Zn7CaO8 (P3m1, no. 156), +2.25% biaxial strain in the (10-10) plane by DFT (PBEsol) -> strain energy 6.080 meV atom⁻¹, average of the two in-plane principal stresses (tension taken as positive) 3.539 GPa
ordered Mg0.5Zn0.5O (Cmmm, no. 65), -0.5% biaxial strain in the (001) plane by PBEsol+D3(BJ)+U -> strain energy 0.319 meV atom⁻¹, average of the two in-plane principal stresses (tension taken as positive) -0.599 GPa
3R-MoSe2 (R3m), +1.5% uniaxial strain along [11-20], other dimensions held by GFN1-xTB (tight binding) -> strain energy 1.772 meV atom⁻¹, uniaxial stress σ (positive in tension) 1.826 GPa
NaAgYInI6 (R3), -2% biaxial strain in the (0001) plane by PET-MAD-S 1.6 (machine-learned potential) -> strain energy 2.257 meV atom⁻¹, average of the two in-plane principal stresses (tension taken as positive) -0.461 GPa
ordered Sc0.5Al0.5N (R-3m, no. 166), +6.75% shear strain between [1-100] and [11-20] by DFT (PBEsol) -> strain energy 24.48 meV atom⁻¹, τ 11.92 GPa
B2AsSb (R3m, no. 160), +0.8% biaxial strain in the (0001) plane by WC -> strain energy 1.921 meV atom⁻¹, average of the two in-plane principal stresses (tension taken as positive) 2.321 GPa
cubic ZrBaO3 (Pm-3m, no. 221), +2% uniaxial strain along [001] by PET-MAD-S 1.6+D3(BJ) (machine-learned potential) -> strain energy 5.025 meV atom⁻¹, uniaxial stress σ (positive in tension) 5.267 GPa
PbTe (P63/mmc, no. 194), +1.6% uniaxial strain along [11-20], other dimensions held by GFN1-xTB (tight binding) -> strain energy 2.444 meV atom⁻¹, uniaxial stress σ (positive in tension) 1.675 GPa
cassiterite (SnO2), +0.8% uniaxial strain along [110] by DFT (r2SCAN) -> strain energy 0.862 meV atom⁻¹, uniaxial stress σ (positive in tension) 2.829 GPa
Ba2AuSb (Fm-3m), +1.5% biaxial strain in the (001) plane by PET-OMat-S+D3(BJ) (machine-learned potential) -> strain energy 3.350 meV atom⁻¹, average of the two in-plane principal stresses (tension taken as positive) 1.026 GPa
In4PAsSb2 (Pmm2, no. 25), +0.5% biaxial strain in the (001) plane by PET-OMat-S+D3(BJ) (machine-learned potential) -> strain energy 0.285 meV atom⁻¹, average of the two in-plane principal stresses (tension taken as positive) 0.296 GPa
Mg2CaH6 (P4/mmm, no. 123), +2.4% biaxial strain in the (110) plane by PET-MAD-S 1.6 (machine-learned potential) -> strain energy 4.336 meV atom⁻¹, average of the two in-plane principal stresses (tension taken as positive) 2.380 GPa